At the r²SCAN on r²SCAN+rVV10 geometries level, a surface O atom (bonded to H and Si, and to Hf of the adsorbate; 0.1 Å above the adsorbate-free surface's top heavy atom; one of 2 alike) beside intact adsorbed HfF4 on hydroxylated α-cristobalite SiO2(101) (single silanols, 4.9 OH/nm²) (surface coverage 0.61 nm⁻²) shows a Bader charge of O (ground state) of -1.48 e, a Bader charge of O (with the core hole, counting its charge) of -0.86 e and a range of the initial-state O 1s shifts over the like atoms (highest less lowest) of 0.23 eV.